Calculated properties

Formula	System	Method	Remark	Infrared intensity I⊥ (per cell, field perpendicular to the surface plane) [km/mol]
otherwise H-passivated Si(001)-(2×1) surface	band of the rock of SiH2 bonded to two Si (one mode per cell) at the reacting site before the step Cl* + H* → HCl(g) (with one atom from each of two neighbouring top atoms that aren't dimerised (SiH-Cl and SiH-H); each site atom also has an outer H), simulation cell of 2.4 nm²	DFT-PBEsol	not checked against measurements; less sure, as it couples to atoms that were held	0.0
amorphous SiO₂ with 4.1 OH/nm²	band of the symmetric Si-O stretch of OH bonded to Si (mixed with the Si-O stretch of OH bonded to Si; motion of the slab's own bonds; one mode per cell), simulation cell of 1.5 nm²	rev-vdW-DF2	not checked against measurements; one small patch, and a learned potential made the glass	21